formula  symmetry  method  remark  energy of mixing from Sr5Ta4O15 and Sr5Sb4O15 in the P-3m1 structure [meV/atom]
O₁₅Sb₂Sr₅Ta₂  P3m1, No. 156  r2SCAN  doubtful: the cell and its end members may not have kept one structure  -13.75